{"formula": "Nb10Ge6N", "sg": "P-31m, No. 162", "xc": "r²SCAN", "n(Nb 4d) per atom summed over filled states": 4.2, "DOS-weighted average of E − EF over occupied Nb 4d states [eV]": -2.87, "n(Ge 4s) per atom summed over filled states": 1.2, "DOS-weighted average of E − EF over occupied Ge 4s states [eV]": -9.90, "n(Ge 4p) per atom summed over filled states": 2.8, "DOS-weighted average of E − EF over occupied Ge 4p states [eV]": -3.92}
{"formula": "AuMgSr", "sg": "P-62m, No. 189", "xc": "r²SCAN", "n(Au 5d) per atom summed over filled states": 9.9, "DOS-weighted average of E − EF over occupied Au 5d states [eV]": -4.85}
{"formula": "NbPd2Te3", "sg": "P21/m", "xc": "r2SCAN+rVV10", "n(Te 5p) per atom summed over filled states": 4.2, "DOS-weighted average of E − EF over occupied Te 5p states [eV]": -3.15}
{"formula": "Sr4PdIn", "sg": "C2/c", "xc": "r²SCAN", "n(Pd 4d) per atom summed over filled states": 9.7, "DOS-weighted average of E − EF over occupied Pd 4d states [eV]": -2.80, "n(In 5s) per atom summed over filled states": 1.7, "DOS-weighted average of E − EF over occupied In 5s states [eV]": -5.17, "n(In 5p) per atom summed over filled states": 3.6, "DOS-weighted average of E − EF over occupied In 5p states [eV]": -0.94}